With r²SCAN, we obtain for AlN (P63mc) at a doping level of 1.3×10²¹ cm⁻³ (2.78% substitution of N by Sb) (non-SOC calculation, ordered array of neutral impurities, host at its undoped r2SCAN lattice constants) (remark: the same calculation in HSE06 missed its lab check; other states lie between the host-like edges) a calculated shift in bandgap energy from the undoped to the doped crystal (host-like band edges) of 0.081 eV.

With r2SCAN ΔSCF on r2SCAN+rVV10 geometries, we obtain for a C atom (in a molecule with no bond to the surface; bonded to 3 H and N) of intact adsorbed MeNH2 on α-cristobalite SiO2(101) with 4.9 single silanols per nm² (coverage 0.61 per nm²) (remark: its lab check passed, but had no case like this) a C 1s BE (vs. E_vac of the adsorbate-free surface, one-point calibration to experiment) of 291.58 eV.

Calculations on the protolytic elimination of HF from RuF₅ + HCl to form RuClF₄ in the gas phase with ωB97M-V//ωB97X-D3(BJ) yield a κ_Eckart (highest TS, 100 °C) of 1, a κ_Eckart (highest TS, 200 °C) of 1, a κ_Eckart (highest TS, 300 °C) of 1 and a κ_Eckart (highest TS, 400 °C) of 1.

Calculations on Ag on In's site in bixbyite In2O3 in Ia-3 (charge -1, spin 1/2, on the In site with 6 O at a mean 2.19 Å, about C2 symmetry, nucleus: Ag with 6 O at 2.12 to 2.52 Å, part of the defect and with the most spin) with HSE06 (remark: transition-metal guests' couplings missed their lab check; the orbital term is left out, and may be large) yield a principal ¹⁰⁷Ag hyperfine coupling constant of smallest magnitude of 91.9 MHz, an intermediate-magnitude principal value of the ¹⁰⁷Ag hyperfine tensor of 93.2 MHz, a largest-magnitude principal value of A(¹⁰⁷Ag) of 196 MHz and an A_iso core-polarization term for ¹⁰⁷Ag of 21.1 MHz.

Calculations on a defect pair of a native O interstitial and a Ga-for-Al substitution in alpha-aluminum(III) oxide (charge +1, C1 symmetry, atom: the defect's O, with 1 O and 1 Al as neighbours) with r²SCAN yield a maximum eigenvalue of the atom's 3×3 on-site Hessian block (all other atoms frozen) of 39.8 eV/Å², an on-site force constant along the intermediate principal axis (all other atoms fixed) of 21.3 eV/Å² and an on-site force constant along the softest direction (all other atoms fixed) of 8.06 eV/Å².

With HSE06, we obtain for Co on Al's site in wurtzite AlN in P63mc (charge -1, spin 3/2, about C3v symmetry, nucleus: Al with 4 N at 1.89 Å, 4.99 Å from the atom with the most spin) an aluminum-27 nuclear quadrupole coupling eQV_zz/h of 0.54 MHz, a spin-up minus spin-down electron count in the atom's Voronoi cell of 0.001 electrons and an integrated p spin density inside the atomic PAW sphere of 0.001 electrons.

With r2SCAN ΔSCF on r2SCAN+rVV10 geometries, we obtain for a Hf atom (bonded to 4 Cl, and to As of the surface) of intact adsorbed HfCl4 on bare In0.5Ga0.5As(110) (coverage 0.69 per nm²) (remark: not checked against measurements; the alloy is an ordered stand-in; less sure for a transition metal in a compound) an initial-state component of the Hf 4f7/2 binding energy shift with respect to Hf coordinated by 4 Cl atoms in gaseous HfCl₄ of -0.14 eV.

With r2SCAN+rVV10, we obtain for sphalerite-type ZnO with Li and Al occupying 4.17% and 4.17% of the cation sublattice, respectively (zero external stress, random alloy modelled by one Zn₄₄Li₂Al₂O₄₈ SQS) (remark: not checked against measurements) a lattice constant a of 4.522 Å.

With r2SCAN+rVV10, we obtain for a free-standing (001) film of 6 cation layers cut from polar orthorhombic (Pca21) HfO2 (polar axis c, 1×2 cell, with 2 × (OH⁻ added on the positive face and H⁺ added on the negative face), doped with 1 Ta for Hf and 1 N for O per 52 Å² cell, dopants in the outermost cation layer at the polarization's negative face) (remark: not checked against measurements) a mean effective coordination number (ECoN) of Ta of 4.1.

Calculations on manganese replacing aluminum at a Σ5 (210)[001] symmetrical tilt boundary in CsCl-structured RuAl (0.84 solutes per nm² of boundary) with GGA-PBEsol yield a magnetic moment of the Mn impurity of 2.61 μB.

Calculations on a defect pair of a Ta-for-Hf substitution and an In-for-Hf substitution in monoclinic hafnium(IV) oxide in P2₁/c, monoclinic (charge-state-specific ground-state geometry) with HSE06 (remark: not checked against measurements) yield a defect relaxation volume in charge state -1 at E_F = E_VBM of 2.0 Å3 and a charge-state -1 relaxation volume, Fermi level pinned to the conduction band edge of 1.9 Å3.

Calculations on the 24 In atoms in amorphous multicomponent oxide with In, Ga and Zn cations in a mole ratio of 2:1:3 (melt-quench model no. 5, without defects) with r²SCAN (remark: not checked against measurements; a learned potential made the glass) yield a one-sigma scatter of initial-state 1s BE shifts among In atoms of 0.26 eV, a lowest initial-state In 1s BE shift relative to the site average of -0.50 eV and a most positive initial-state In 1s chemical shift from the average binding energy of these indium atoms of 0.74 eV.

Calculations on gaseous Hf(NMe2)3(OSiH3) (name: tris(dimethylamido)(siloxo)hafnium) with B2GP-PLYP-D3(BJ)//ωB97X-D3(BJ) (remark: not checked against measurements; the ion is at best metastable) yield an adiabatic electron affinity EA_ad of -0.62 eV and an anion vertical electron detachment energy (VEDE) of 0.72 eV.

Calculations on Ga on Hf's site next to La on Hf's site in HfZrO4 in Pc (polar orthorhombic phase, Hf and Zr in alternate (001) planes, charge -1, spin 1/2, about C1 symmetry, nucleus: Zr with 7 O at 2.05 to 2.24 Å, 2.24 Å from the atom with the most spin) with HSE06 (remark: this charge is never the stable one; the isotropic part lacks core polarization) yield a ⁹¹Zr anisotropic hyperfine coupling constant b (A∥ = a + 2b) of 0.55 MHz.

With HSE06, we obtain for N-doped amorphous Ga-Zn-O (one N_O, Ga:Zn = 5:1) (on a threefold-coordinated O site with Ga neighbors at 1.84, 1.86 and 2.01 Å in the pristine host) (remark: a learned potential made the glass; not checked against measurements, and a related check on crystals missed; a single hole may be bound too weakly; one site in one model; may include the glass's own relaxation; includes a lasting rearrangement of the glass) an E_CBM - E(+/0) of 1.97 eV and an E(+/0) - E_VBM of 1.61 eV.

Calculations on C replacing Si near the SiO₂/4H-SiC interfaces on both polar faces (model 3) (Si-face 4H-SiC (0001) with SiO₂, interface 1, site 0.8 Å inside the 4H-SiC bonded to 3 C atoms and 1 O atoms) with HSE06 (remark: one site in one model; its rebonding leaves an atom further out short of a bond; this method missed its lab check) yield a (+2/0) charge transition level above the VBM of 4H-SiC of 0.11 eV, a (+2/0) level below E_C of 4H-SiC of 3.02 eV, a (+2/0) charge transition level above the a-SiO₂ VBM of 2.63 eV and an E_C − E_t (+2/0, a-SiO₂) of 4.84 eV.

With DD-PBE0 on HSE06 geometries, we obtain for P on Si's site next to Ti on Si's site in 4H-SiC in P63mc (4H polytype, charge 0, spin 1/2, on the quasi-cubic site of Si and the quasi-cubic site of Si, about C1 symmetry, nucleus: Ti with 4 C at 2.02 to 2.11 Å, part of the defect and with the most spin) a spin-up minus spin-down electron count in the atom's Voronoi cell of 0.755 electrons.

With r2SCAN+rVV10, we obtain for a capacitor at V = 0 (film: wurtzite Al₀.₇₅Y₀.₂₅N (0001), both electrodes: ZrN (111) with Zr termination) (idealized single-domain stack with sharp interfaces, film of 8 cation planes with minority cations ordered in zigzag chains, its in-plane lattice imposed on ZrN (NaCl prototype)) (remark: not checked against measurements; carriers spilled into the film in r2SCAN+rVV10, so barriers and fields reflect a pinned band edge, not the interface) a bulk-normalized out-of-plane polarization at the film's midplane of 105 %.

With collision-limit rate theory on r2SCAN-D4//ωB97X-D3(BJ), we obtain for the gas-phase ligand exchange Sc(Me-amd)Cp2 + AlH3 → ScHCp2 + AlH2(Me-amd) (Me-amd: N,N'-dimethylacetamidinate) (remark: not checked against measurements; no saddle was found, and the real rate may be far lower; one step's saddle wasn't found in DFT; the pair may be trapped as a complex) a log10 of an upper bound on the high-pressure-limit rate coefficient in cm³ molecule⁻¹ s⁻¹ at 100 °C of -9.4, a log10 of an upper bound on the high-pressure-limit rate coefficient in cm³ molecule⁻¹ s⁻¹ at 200 °C of -9.4, a log10 of an upper bound on the high-pressure-limit rate coefficient in cm³ molecule⁻¹ s⁻¹ at 300 °C of -9.3 and a log10 of an upper bound on the high-pressure-limit rate coefficient in cm³ molecule⁻¹ s⁻¹ at 400 °C of -9.3.

Calculations on (2,4-dimethylpentadienyl)(ethylcyclopentadienyl)ruthenium adsorbed on bare W(110) (undissociated, 0.88 molecules/nm²) with rev-vdW-DF2 (remark: partly dissociated, with a bond stretched by over 18%) yield a length of the shortest adsorbate-to-surface Ru-W bond of 2.48 Å.

Calculations on Pca2₁ HfO₂ with 12.5% Ho on cation sites, compensated by vacancies on 3.12% of O sites (cell relaxed to zero stress, single Hf₂₈Ho₄O₆₂ SQS, all units switched together via the tetragonal structure) with HSE06 on r2SCAN+rVV10 geometries (remark: not checked against measurements) yield an energy barrier for polarization reversal of 38.3 meV per formula unit.

With optB88-vdW on rev-vdW-DF2 geometries, we obtain for an ordered monolayer of the carboxylic acid C13H26O2 (R-COOH → RCOO* + ½ H2, R = dodecyl) on pristine (111) facet of Ir (remark: this kind of calculation missed its lab check) an energetically most favorable coverage on a per-molecule basis (out of 3.93, 4.49 and 5.24) of 4.49 molecules/nm².

With HISS, we obtain for a defect pair of a Te substitutional and a Pt substitutional in c-elemental silicon (overall spin moment 0 μB when the defect charge is +2, 1 μB when it is +1) (remark: this method missed its lab check) an E(2+/+) - E_VBM of 0.35 eV and an E_CBM - E(2+/+) of 1.07 eV.

Calculations on a single W adatom on Cu(111) with Ru in a quarter of its top layer with transition-state theory on r2SCAN+rVV10 (remark: not checked against measurements; the adatom is metastable, as it's lower once it enters or rearranges the surface; the slab's magnetism may be an artefact; the added element's arrangement is assumed; the prefactor is assumed, and may be tenfold off) yield an exchange rate per path with a surface atom at 25 °C of 0.00037 s⁻¹, an exchange rate per path with a surface atom at 100 °C of 0.84 s⁻¹, an exchange rate per path with a surface atom at 250 °C of 6200 s⁻¹ and an exchange rate per path with a surface atom at 400 °C of 910000 s⁻¹.

Calculations on adsorbed MoOCl₂ on the Si-terminated (110) surface of Mo₃Si at a preadsorbed Si coverage of 17.7 atoms nm⁻² (periodic surface cell of 1.35 square nanometres) with r2SCAN+rVV10//rev-vdW-DF2 (remark: the same calculation in rev-vdW-DF2 missed its lab check on clean surfaces; an adsorbed state may be short-lived; the search may have missed a lower arrangement of the layer) yield a change in adsorption energy relative to the clean surface (positive = weaker binding) of 0.21 eV.

With HSE06, we obtain for Sb substituting for the Si atom at a dangling-bond site (three Si back bonds) near the Al₂O₃/Si(001) interface (0.9 Å below the upper Al₂O₃/Si(001) interface (interface 1), in the Si) (remark: one site in one model; not checked against measurements) a passivation reaction energy (negative if exothermic) exchanging atoms with rhombohedral Sb and Si (Fermi level at mid-gap of Si) of -0.64 eV.

Calculations on an O atom (neighbours Ga at 1.82 Å (which has 4 O), Ga at 1.88 Å (4 O), In at 2.11 Å (5 O)) in amorphous multicomponent oxide with In, Ga and Zn cations in a mole ratio of 1:3:2 (melt-quench model no. 6, without defects) with HSE06 ΔSCF on r2SCAN geometries (remark: not checked against measurements; a learned potential made the glass) yield a ΔBE(O 1s) relative to the O mean in the defect-free film of 0.19 eV.

Calculations on iridium at the Σ9 (114)[11̄0] symmetric tilt grain boundary in bcc molybdenum (Γ = 1/0.84 atoms/nm²) with RPBE (remark: only its sign in r2SCAN was checked against measurements) yield a ΔW_sep per solute atom (Rice-Wang), solute at the most stable site of either fracture surface, negative for embrittlement of 0.18 eV.

Calculations on an In atom (neighbours O at 2.09, 2.11, 2.25 and 2.26 Å; H at 1.82 Å; nearest metal Zn at 2.86 Å; 1.82 Å from the defect) at an O vacancy with one H 2.4 Å away (charge -1; as H on metal; the missing O was bonded to 1 In and 2 Zn; the metals nearest to the vacant site are Zn at 1.5 Å, Zn at 1.6 Å, In at 2.4 Å, Zn at 2.8 Å and Zn at 2.9 Å) in amorphous In-Ga-Zn oxide (In:Ga:Zn = 5:1:6) with r²SCAN (remark: such values missed their lab check, which had only other elements; a learned potential made the glass; it may ionize in a larger cell; metals trap two of the electrons, and in HSE06 such forms are almost never as stable as charge +1) yield a ¹¹⁵In quadrupolar coupling constant C_Q of 289 MHz and a quadrupolar asymmetry of 0.68.

Calculations on an In atom (with a share of the trapped electrons; neighbours O at 2.12, 2.13, 2.15 and 2.16 Å; nearest metal In at 2.84 Å; 2.08 Å from the defect) at an O vacancy (charge 0; the missing O was bonded to 3 In; nearest metals In at 1.4 Å, In at 2.1 Å, In at 2.2 Å, Ga at 3.1 Å and Zn at 3.3 Å) in amorphous multicomponent oxide with In, Ga and Zn cations in a mole ratio of 2:3:1 with LAK ΔSCF on r2SCAN geometries (remark: not checked against measurements; a learned potential made the glass) yield a ΔBE(In 3d) relative to the In mean in the defect-free film of -0.25 eV.

With one-shot HSE06 on r2SCAN+rVV10 orbitals and geometries, we obtain for a free-standing (011) slab of polar orthorhombic (Pca21) ZrO₂ with 6 cation layers (polar c axis, bare surfaces) (remark: not checked against measurements; it may have no barrier to the lower form; only metastable; the k-mesh can miss a band edge) an ionization potential E_vac − E_VBM at the positively polarized surface of 5.96 eV, a VBM depth below the vacuum level of the negative polar face of 7.03 eV, a depth of the conduction band minimum below the vacuum level of the positive polar face of 1.31 eV, an EA (negative polar face) of 2.37 eV and a calculated E_g (counting any surface states) of 4.66 eV.

With HSE06, we obtain for a Hf atom (bonded to 6 O at 1.86 to 2.57 Å; 2.5 Å from the defect's centre; 2.2 Å into the amorphous HfO2 from the SiO2/HfO2 interface nearest the channel's lower face) at interstitial H (charge +1; 1.2 Å into the amorphous HfO2 from the SiO2/HfO2 interface nearest the channel's lower face) in a stack of HfO₂/SiO₂/(110) Si heterostructure (remark: one small model of the interface) a ground-state intrinsic atomic orbital charge q_IAO of Hf of 1.56 e.